DFT (r2SCAN) predicts that Li substituting for Pt in L10 NiPt (space group P4/mmm) (1 in 16) has a substitution energy of -0.1 eV. hybrid DFT (HSE06) predicts that Eu replacing Ba (Eu_Ba) in BaAuZn2Ga (space group #107) (on 1 of 5 sublattice sites) has a substitution energy of -0.1 eV. SevenNet-l3i5 (machine-learned potential) predicts that N replacing O (N_O) (next to 2 Cu) in Ba2CuO3 (space group #71) (on 1 of 15 sublattice sites) has a substitution energy of 4.0 eV. DFT (LDA) gives Au substituting for Zn in Ca2Ag5Zn2 (space group P4/mmm) (1 in 8) (remark: doubtful: it includes the strain energy of another functional's geometry) a substitution energy of -0.4 eV. DFT (PBEsol) gives O substituting for N (next to 1 Hf, 3 Nb and 2 Zr) in HfZrNb2N4 (space group P-1) (1 in 16) a substitution energy of -1.2 eV. r2SCAN+rVV10 predicts that Sn replacing Al (Sn_Al) in Al2B5N7 (space group #5) (on 1 of 6 sublattice sites) has a substitution energy of 8.4 eV. DFT (PBEsol) predicts that In replacing Si (In_Si) (site 2 of 5) in SnSi5 (space group #36) (on 1 of 30 sublattice sites) has a substitution energy of 0.8 eV. r2SCAN+SOC gives Lu replacing Sc (Lu_Sc) (8-fold site) in Sc4PtZn2Ga (space group #166) (on 1 of 16 sublattice sites) (remark: doubtful: it includes the strain energy of another functional's geometry) a substitution energy of 0.1 eV. DFT (r2SCAN) predicts that Pb replacing Ga (Pb_Ga) in Mo3GaSe3 (space group #176) (on 1 of 4 sublattice sites) (remark: doubtful) has a substitution energy of 0.0 eV. AM05 predicts that Lu replacing Y (Lu_Y) (17-fold site) in Y3Ag3Ga8 (space group #12) (on 1 of 6 sublattice sites) (remark: doubtful: it includes the strain energy of another functional's geometry) has a substitution energy of 0.4 eV. optB86b-vdW predicts that C replacing N (C_N) in BaCo2N2 (space group #140) (on 1 of 12 sublattice sites) (remark: doubtful: it includes the strain energy of another functional's geometry) has a substitution energy of 1.4 eV. DFT (r2SCAN) gives Ti replacing Ta (Ti_Ta) in Tl3TaS4 (space group #217) (on 1 of 4 sublattice sites) a substitution energy of 1.0 eV. r2SCAN+SOC gives Rh substituting for Pd (site 1 of 7) in Pd14ZnAs (space group Amm2) (1 in 28) (remark: doubtful: it includes the strain energy of another functional's geometry) a substitution energy of 0.6 eV. DFT (PBEsol) gives Y replacing La (Y_La) in La3Pd2CuAl3 (space group #157) (on 1 of 9 sublattice sites) a substitution energy of -0.2 eV. PET-OMat-S (machine-learned potential) predicts that Hf replacing Y (Hf_Y) in perovskite yttrium orthoscandate (on 1 of 8 sublattice sites) has a substitution energy of 1.0 eV. hybrid DFT (HSE06) gives In replacing Zn (In_Zn) in SrZnOTe (space group #4) (on 1 of 8 sublattice sites) a substitution energy of 1.5 eV. revTPSS predicts that Sn replacing In (Sn_In) (site 2 of 2) in Mg12PtIn3 (space group #123) (on 1 of 6 sublattice sites) (remark: doubtful: it includes the strain energy of another functional's geometry) has a substitution energy of -0.3 eV. DFT (r2SCAN) predicts that Co replacing Pt (Co_Pt) in Rh7Pt (space group #225) (on 1 of 4 sublattice sites) has a substitution energy of 0.3 eV. WC predicts that Cu substituting for Zn in Mg5ZnGa2 (space group P63/mmc) (1 in 6) (remark: doubtful: it includes the strain energy of another functional's geometry) has a substitution energy of -0.3 eV. rev-vdW-DF2 predicts that Li replacing Ge (Li_Ge) in orthorhombic copper germanium selenide (on 1 of 5 sublattice sites) (remark: doubtful: it includes the strain energy of another functional's geometry) has a substitution energy of -1.1 eV. hybrid DFT (HSE06) gives In replacing Tl (In_Tl) in Tl2Pd3Se4 (space group #69) (on 1 of 8 sublattice sites) (remark: doubtful: it includes the strain energy of another functional's geometry) a substitution energy of 0.4 eV. N12 predicts that Li replacing Ge (Li_Ge) in orthorhombic copper metagermanate (on 1 of 6 sublattice sites) (remark: not the ground state; doubtful: it includes the strain energy of another functional's geometry) has a substitution energy of 3.3 eV. DFT (PBEsol) predicts that O replacing N (O_N) (next to 5 Hf and 1 Ti) in Hf2TiN3 (space group #11) (on 1 of 12 sublattice sites) has a substitution energy of -1.1 eV. DFT (r2SCAN) predicts that Cr substituting for V (site 1 of 3) in V5Ni (space group C2/m) (1 in 20) has a substitution energy of 0.5 eV. AM05 gives Mg replacing In (Mg_In) (site 3 of 7) in ordered In0.875Al0.125P0.25Sb0.75 (space group #6) (on 1 of 14 sublattice sites) (remark: doubtful: it includes the strain energy of another functional's geometry) a substitution energy of 0.0 eV. DFT (r2SCAN) gives Hf replacing Ca (Hf_Ca) in Ca2Ni3GaSi4 (space group #115) (on 1 of 8 sublattice sites) a substitution energy of -0.2 eV. AM05 gives Tl replacing Zn (Tl_Zn) in ZnN6 (space group #5) (on 1 of 4 sublattice sites) (remark: doubtful: it includes the strain energy of another functional's geometry) a substitution energy of 2.1 eV. BEEF-vdW gives Sn replacing Al (Sn_Al) (next to 9 Al and 3 Zn) in Ag3Zn2Al6 (space group #166) (on 1 of 24 sublattice sites) (remark: doubtful: it includes the strain energy of another functional's geometry) a substitution energy of 0.8 eV. AM05 gives Ag replacing Ni (Ag_Ni) in VNi (space group #129) (on 1 of 16 sublattice sites) (remark: doubtful: it includes the strain energy of another functional's geometry) a substitution energy of 1.6 eV. PET-MAD-S 1.6 (machine-learned potential) gives vanadium replacing Nb in TaNb2W4Mo (space group #47) (on 1 of 8 sublattice sites) a substitution energy of -0.1 eV. BEEF-vdW gives Au replacing Zn (Au_Zn) (next to 4 Sc, 3 Zn and 4 Zr) in Sc2Zr3Zn2 (space group #160) (on 1 of 8 sublattice sites) (remark: doubtful: it includes the strain energy of another functional's geometry) a substitution energy of -0.6 eV. DFT (r2SCAN) gives vanadium replacing Ta (15-fold site) in Ta4Cr3 (space group #65) (on 1 of 16 sublattice sites) a substitution energy of 0.6 eV.